{"formula": "short-circuited ZrN(111)/Al₀.₇₅Y₀.₂₅N(0001)/ZrN(111) capacitor with a wurtzite film and Zr-terminated electrodes", "case": "monodomain film with 8 cation planes and abrupt contacts, minority cation ordered in zigzag chains, mismatch taken up by straining the rocksalt ZrN, contact at the tail end of P", "xc": "r2SCAN+rVV10", "remark": "not checked against measurements", "areal density of contacts from the film's Y to the electrode's Zr [per nm²]": 8.1, "shortest length of contacts from the film's Y to the electrode's Zr [Å]": 3.14, "mean length of contacts from the film's Y to the electrode's Zr [Å]": 3.19}